| Formula | Symmetry | Case | Theory | Remark | Result |
|---|---|---|---|---|---|
| atomic O adsorbed on Ru(101̄5) precovered with 1.2 chd per nm² | - | 1.69 nm² cell, chd: 1,3-cyclohexadiene | rev-vdW-DF2 | - | nearest-neighbour O_ads–Ru_surf distance 1.89 angstrom |
| amorphous HfO2 with 6.7 F per nm² | - | surface Hf atom (bonded to 6 O, and to F of the adsorbate; 3.7 Å below the adsorbate-free surface's top heavy atom) beside intact adsorbed SiF4, coverage 0.84 per nm² | r2SCAN on r2SCAN+rVV10 geometries | one small patch, and a learned potential made the glass; the surface is metastable, as it has a lower form; a bond of the surface opens | ground-state QTAIM charge of Hf 2.64 e; QTAIM charge of Hf in the presence of the core hole, including the hole's charge 2.79 e |
| HCO on Mo(321) at an initial Cp coverage of 2.4 nm⁻² | - | in-plane cell area 1.67 nm² | RPBE//rev-vdW-DF2 | the same calculation in rev-vdW-DF2 missed its lab check on clean surfaces; the layer rearranges into a lower form than its reference | ΔE_form with CH₄, H₂O and H₂ gases as the energy reference 1.13 eV |
| amorphous phase of GeS₂ | - | one CO molecule, at the migration bottleneck of one glass model, centred 2.21 Å from the nearest atom before gas insertion, tightest contact 2.79 Å from guest C to host S | rev-vdW-DF2 on r2SCAN+rVV10 geometries | not checked against measurements; a learned potential made the glass | permeation barrier (highest point on the lowest-barrier path through the glass, relative to the free gas) 0.51 eV; diffusion energy barrier ΔE_diff (top of the easiest pathway through the glass, with the lowest-energy site as zero) 0.77 eV |
| surface reaction SiH₃Cl(ads) → SiH₂Cl(ads) + H(ads) on Ni/Si-terminated NiSi(111) initially covered with CO at 8.6 per nm² | - | in-plane cell area 1.16 nm² | rev-vdW-DF2 | the surface itself rearranges | Si–H distance in the transition state, breaking bond 1.85 angstrom; abs(ν_imag) at the TS, rigid slab 117 cm-1; net Bader charge of the adsorbate at the transition state -0.33 e; change in forward activation energy on including zero-point energy -0.07 eV |
| polar orthorhombic (Pca21) ZrO2 with Al on 3.12% of the cation sites and Cl on 1.56% of the anion sites | - | stress-free, one quasi-random Zr31AlO63Cl cell | PBEsol | not checked against measurements | calculated electronic band gap (counting any defect levels) 3.8 eV |
| AlMo₃ | Pm3̄n | Ni diffusing by the vacancy mechanism, substitutional on the Mo site, paired with V_Mo | RPBE on r2SCAN geometries | not checked against measurements | vacancy–solute binding energy, positive for attraction 0.51 eV |
| wurtzite AlN | P63mc | Ir on Al's site, charge -2, spin 1, about C3v symmetry, nucleus: Al with 4 N at 1.83 to 1.93 Å, 3.09 Å from the atom with the most spin, mean of 6 alike | HSE06 | - | quadrupole coupling constant C_Q(²⁷Al) -7.05 MHz; quadrupole asymmetry parameter 0.40; Voronoi atomic spin population ρ 0.014 electrons; integrated d spin density inside the atomic PAW sphere 0.003 electrons |
| hydroxylated α-Al₂O₃(0001) surface with 15.3 bridging OH groups per nm² | - | ordered monolayer of the aminosilane C10H12F5NSi (O-H* + R-SiMe2(NMe2) → O-SiMe2R* + HNMe2, R = pentafluorophenyl), 2.56 molecules/nm², 2 per cell | rev-vdW-DF2 | this kind of calculation missed its lab check; such changes were mostly too negative | surface-dipole contribution to the work function change on coating (vacuum-level step, no band bending) 1.49 eV |
| pristine Pt(111) | - | ordered monolayer of the thiol C11H25NS (R-SH → RS* + ½ H2, R = 11-aminoundecyl) | BEEF-vdW on rev-vdW-DF2 geometries | not checked against measurements; a small difference, which magnifies errors | energy change per molecule added on taking the packing density from 3.75 to 4.28 per nm² (negative if energy is released) -0.9 eV; energy change per molecule added on taking the packing density from 4.28 to 5.00 per nm² (negative if energy is released) -0.5 eV |
| F-43m InP host with gallium incorporated at 1.56% of the indium lattice positions (3.1×10²⁰ cm⁻³) | - | ordered neutral dopants, r2SCAN+rVV10 lattice parameters of the pristine host, spin-orbit coupling neglected | LAK on r2SCAN geometries | the same calculation in HSE06 missed its lab check | calculated bandgap shift upon doping, measured between the host-like band edges -0.016 eV |
| vacuum-separated ZrO₂ (011) slab containing 6 cation planes and constructed from the non-centrosymmetric orthorhombic structure (space group Pca2_1) | - | c-axis polarization, 38 Å² cell, 3 H₂O added to each surface, 1 H⁺ relocated from the positively poled to the negatively poled surface | one-shot HSE06 on r2SCAN+rVV10 orbitals and geometries | not checked against measurements | specific surface energy (mean of both faces, relative to the crystal and free H2O at 0 K) -0.1 J/m2; formation energy relative to monoclinic P21/c bulk and gas-phase H₂O at 0 K 35.2 meV per cation |
| WO3 | P21/c | Be on W's site | HSE06 | the host's gap is unsure | E(4-/-) - E_VBM 1.99 eV; E_CBM - E(4-/-) 1.18 eV |
| β-N₄Si₃ | P6₃/m | C substituting for Si next to a N-site vacancy, on N bonded to 3 Si at 1.73 Å on average, magnetization 1 μB per cell at charge 0 and 0 μB per cell at charge -1, not the lowest-energy form at charge -1 | r2SCAN | such values missed their lab check | luminescence band width at 0 K for capture of a hole by the defect with charge -1 0.68 eV |
| amorphous In-Zn-O with In:Zn = 1:5 | - | random atom, defect-free | r2SCAN ΔSCF | not checked against measurements; a learned potential made the glass | site-averaged In 3d CLS (12 sites, site BE minus mean In BE in the defect-free film) -0.19 eV; XPS binding-energy shift of In 3d from the indium average in the defect-free film (lowest value among 12 sites) -0.56 eV; In 3d core-level binding energy shift relative to the In average in the defect-free film (maximum over 12 sites) 0.36 eV; In 3d XPS BE shift variability between sites (1 SD, n = 12) 0.27 eV; average In 3d chemical shift for indium bonded to 5 O (4 sites, relative to the mean indium binding energy in the defect-free film) -0.24 eV; average In 3d chemical shift for indium bonded to 6 O (6 sites, relative to the mean indium binding energy in the defect-free film) -0.31 eV |
| a-HfO₂ on a-In₂O₃ | - | In atom (bonded to 5 O at 2.08 to 2.31 Å and 1 S at 2.69 Å; bonded to the added S; 1.1 Å into the amorphous HfO2 from the interface) at an O vacancy with added S (charge +2; 2.6 Å into the amorphous HfO2 from the interface) in a stack | r2SCAN ΔSCF on HSE06 geometries | atoms' shifts narrowly missed their lab check; one small model of the interface; includes a wider rearrangement of the stack; includes this model's interface dipole | In 3d core-level shift with respect to the mean binding energy in the interior of a-In₂O₃ without the defect 0.09 eV |
| aqueous-phase oxidation of Ga(OH)₂(H₂O)-SbH₂ (a model cluster for GaSb) with H₂O₂ at the Ga-Sb bond | - | stepwise oxidation mechanism, 3 additional explicit waters, etchant concentration 1 mol/L | PBE0-D3(BJ)/SMD//B3LYP-D4 | this method missed its lab check; the change with temperature is unreliable; B3LYP-D4 and ωB97M-V disagree, so the saddle may be misplaced; the metal has fewer neighbors than in many solids, so may react far more easily than its film; the metal may hold too few waters; ωB97M-V's barriers on metals are below measured ones | log10 of the pseudo-first-order Eyring rate constant per bond in s⁻¹ at 80 °C and 1 mol/L etchant -1.0 |
| amorphous In-Ga-O with In:Ga = 1:2 | - | O atom (bonded to 2 In and 2 Ga; 3.62 Å from the defect) at interstitial H (charge -1; as a hydroxyl; nearest metals Ga at 2.4 Å, Ga at 2.4 Å, Ga at 2.5 Å, Ga at 2.7 Å and In at 2.9 Å) | r2SCAN | such values missed their lab check; a learned potential made the glass; metals trap two of the electrons, and in HSE06 such forms are almost never as stable as charge +1; includes a lasting rearrangement of the glass | ¹⁷O C_Q -3.09 MHz; η (EFG) 0.23 |
| WSi2 | I4/mmm | W vacancy | PBEsol | the same calculation in r2SCAN missed its lab check on diffusion in compounds; may not be converged with the cell's size | basal-plane diffusion activation energy Q, E_f + E_m, stoichiometric composition at 300 °C 7.96 eV; activation energy for diffusion along c (formation + migration), stoichiometric crystal at 300 °C 9.48 eV |
| amorphous In-Ga-O with In:Ga = 1:5 | - | metal atom (of those within 4 Å) whose 1s level changes most at an O vacancy (charge +2) | LAK ΔSCF on r2SCAN geometries | not checked against measurements; a learned potential made the glass; without the cell's charged background, about 0.2 eV higher per unit of positive charge; some sites aren't minima in HSE06; most sites include a lasting rearrangement of the glass | In 3d ⟨ΔE_b⟩ over 6 In sites (zero at the mean In binding energy of the film without defects) 0.42 eV; In 3d CLS (min. of 6 In sites, site BE minus average In BE in the defect-free film) 0.13 eV; In 3d core-level binding energy shift relative to the In average in the defect-free film (maximum over 6 sites where the atom is In) 0.64 eV |
| (V_O + 2F) defect near the interface of orthorhombic HfO₂(100) on an amorphous SiO₂ layer | - | at a depth of 0.7 Å in orthorhombic HfO₂, measured from interface 1 | r2SCAN | one site in one model; one charge is only metastable; includes a wider rearrangement of the stack; the same calculation in HSE06 missed its lab check | CTL (0/-1) relative to the o-HfO₂ VBM 5.71 eV |
| CZr | Fm3̄m | Mn diffusing by the vacancy mechanism, substitutional on the Zr site, paired with V_Zr | RPBE on r2SCAN geometries | the same calculation in r2SCAN missed its lab check; a lower path may be missing | activation energy of diffusion at a fixed vacancy concentration 3.30 eV |
| otherwise H-covered Si(111) | - | band of the Si-H stretch of SiH bonded to three Si (2 modes per cell) beside the reacting site before the step SiH2Cl2(g) → SiHCl2* + H* (at two neighbouring top atoms (bare Si and bare Si)), 1.2 nm² cell | PBEsol | - | intensity-weighted mean harmonic frequency 2090 cm-1 |
| hexagonal GaN | - | F substituting for N next to Mg substituting for Ga, charge 0, spin 1/2, about C1 symmetry, nucleus: Ga with 4 N at 1.94 to 1.95 Å, 3.15 Å from the atom with the most spin | r2SCAN on HSE06 geometries | this charge is never the stable one; the isotropic part lacks core polarization; in a test radical the isotropic part was over 25% off the all-electron value | Fermi contact term for ⁶⁹Ga 79.6 MHz; b(⁶⁹Ga) (axial hf term, A∥ = a + 2b) 3.32 MHz |
| the reaction Co(acac)3* + H* → Co(acac)2* + Hacac* on Co/Si-terminated CoSi2(110) | - | Hacac: acetylacetone (enol), acac: acetylacetonate | optB88-vdW//rev-vdW-DF2 | this method puts whole depositions too far uphill | ΔE of reaction with adsorbates at infinite separation -1.65 eV |
| amorphous In-Zn-O with In:Zn = 1:2 | - | In atom (bonded to 6 O at 2.12 to 2.22 Å), pristine structure from quench run 7 | r2SCAN | such values missed their lab check, which had only other elements; a learned potential made the glass | C_Q(¹¹⁵In) -166 MHz; η (EFG) 0.31 |
| amorphous SiOCN with 11 at.% H (Si₄₀O₄₀N₁₈C₁₀H₁₄ model) | - | reaction Si-C + H2S → Si-SH + H-C of one molecule with one Si-C bond, representative Si–C bond (1.88 Å) at an Si with 2 O, 1 N and 1 C neighbours, the leaving C having 4 Si neighbours at 105°, 111° and 122° to it | r2SCAN on r2SCAN+rVV10 geometries | the same calculation in r2SCAN+rVV10 missed its lab check on reaction energies; the glass is a bond-switching model | Δ_rE relative to the infinitely separated molecule and glass, negative if exoergic 1.11 eV |
| gas-phase ligand exchange Cu(P(CH3)3)(acac) + BH3 → CuH(P(CH3)3) + BH2OC(CH3)(CHC(CH3)(O)) | - | acac: acetylacetonate | ωB97M-V//ωB97X-D3(BJ) | not checked against measurements | enthalpy change of the reaction at 298 K -56.9 kJ/mol; reaction free energy ΔG at 100 °C and 1 bar -56.8 kJ/mol; reaction free energy ΔG at 200 °C and 1 bar -57.7 kJ/mol; reaction free energy ΔG at 300 °C and 1 bar -58.6 kJ/mol; reaction free energy ΔG at 400 °C and 1 bar -59.7 kJ/mol |
| 4H-SiC | P63mc | Ti on Si's site next to interstitial O, 4H polytype, charge +1, spin 1/2, on the quasi-cubic site of Si, about Cs symmetry, nucleus: Si with 4 C at 1.87 to 1.91 Å, 4.75 Å from the atom with the most spin | HSE06 | - | Voronoi atomic spin population ρ 0.014 electrons; l = 0 projected spin population in the atom's PAW sphere 0.002 electrons; net p-electron spin within the atom's projector augmented-wave sphere 0.009 electrons; integrated d spin density inside the atomic PAW sphere 0.002 electrons |
| product complex of the gas-phase protolysis Nb(N(CH3)2)5 + CH3CH(CH3)OH → Nb(CH3CH(CH3)O)(N(CH3)2)4 + HN(CH3)2 | - | total electron spin 0 | ωB97X-D3(BJ) | - | length of the Nb–N bond that is cleaved in the reaction 2.49 angstrom; Mayer bond order of the Nb–N bond broken in the reaction 0.30; length of the H–O bond that is cleaved in the reaction 2.19 angstrom; Mayer bond order of the H–O bond broken in the reaction 0.00; Nb-O bond distance (bond that forms during the reaction) 1.98 angstrom; bond order (Mayer) of the Nb–O bond formed on going from reactants to products 0.83 |
| amorphous indium gallium zinc oxide with an atomic ratio of In:Ga:Zn = 4:1:1 | - | O atom (bonded to 2 In and 1 Ga; to 2 In and 2 Ga without the defect; 2.51 Å from the defect) at an O vacancy with one H 3.5 Å away (charge -1; as H on metal; the missing O was bonded to 2 In and 1 Ga; the metals nearest to the vacant site are In at 1.7 Å, In at 1.8 Å, In at 2.1 Å, In at 3.0 Å and In at 3.6 Å) | r2SCAN | not checked against measurements; a learned potential made the glass; it may ionize in a larger cell; metals trap two of the electrons, and in HSE06 such forms are almost never as stable as charge +1; without the cell's charged background, about 0.2 eV higher per unit of positive charge; with the core hole its sign may differ | initial-state O 1s core-level binding energy shift relative to the O average in the defect-free film -0.42 eV; initial-state chemical shift of the O 1s XPS binding energy from the same atom's defect-free value -0.35 eV |
| an antiparallel bilayer of CdI2-type ZnBr2 on ZrS2 in AbC AcB stacking | - | sites lettered from the bottom, anions in capitals, strained to a common lattice | rev-vdW-DF2 with spin-orbit coupling | not checked against measurements | calculated electronic band gap 1.2 eV |